DFT results

Compound, Space group, Theory, Remark, net spin moment [μB per atom]
KPaCl6, F-43m, r²SCAN+rVV10, -, 0.00
elpasolite Cs2NaInBr6, -, r2SCAN, -, 0.00
EuTcH8, Amm2, r2SCAN, -, 0.08
Li2CoOSe, Pmc21, r2SCAN, -, 0.00
Tl3Cu3Nb2S8, C2, r²SCAN+rVV10, -, 0.00
ZrFeSb, F-43m, PBE, -, 0.33
YH2Cl, P21/m, r²SCAN+rVV10, -, 0.00
KBaAs, P63/mmc, optB86b-vdW, -, 0.00
MgGa2ZrN4, P-3m1, r²SCAN+rVV10, -, 0.00
cubic Ba2BiTaO6, -, r²SCAN+rVV10, -, 0.00
spinel Li2MoO4, -, PBE, -, 0.00
L21 Ni2HfGa, -, r2SCAN, -, 0.00
Ba8Rh7, Pm-3m, r2SCAN, -, 0.00
NdNiGa2, Cmmm, PBE, 4f moments left out, 0.00
LaMnO3, Pnma, r²SCAN+rVV10, -, 0.80
L11 AgSbTe2, -, HSEsol, -, 0.00
Li4In, I4/m, r2SCAN, -, 0.00
Sc4NiAs, I422, PBE, -, 0.20
CrBTeO5, P21/m, r²SCAN+U, -, 0.00
Ta4Pt5Si4, I4/m, PBE, -, 0.00
Ba2P2S6, R-3m, r²SCAN+rVV10, -, 0.00
Sc2Mg7Ti2Ni3, P4/mmm, PBE, -, 0.00
BaMnCl4, Cmc21, r²SCAN+U+rVV10, -, 0.00
CsNaWS4, I-4, r²SCAN+rVV10, -, 0.00